Crystal, Case, Method, Remark, Base-10 logarithm of the forward reaction rate constant in s⁻¹ at 200 °C, Base-10 logarithm of the forward reaction rate constant in s⁻¹ at 300 °C, Base-10 logarithm of the forward reaction rate constant in s⁻¹ at 400 °C, log10 of the backward rate constant in site⁻¹ s⁻¹ at 300 °C and unit coverages
reaction H2O2* → 2 OH* on Rh(111) precovered with 1.9 (MeCp) per nm², in-plane cell area 1.57 nm², harmonic transition-state theory on RPBE//rev-vdW-DF2, -, 13.0, 13.1, 13.1, -7.9
"H loss from cyclo[C(CH2CH2)CHCHCHCH]* to the surface, giving cyclo[C(CH2CH)CHCHCHCH]* + H*, on Ir(100)", -, harmonic transition-state theory on r²SCAN+rVV10//rev-vdW-DF2, the same calculation in rev-vdW-DF2 missed its lab check on barriers, 13.0, 13.0, 13.0, 6.7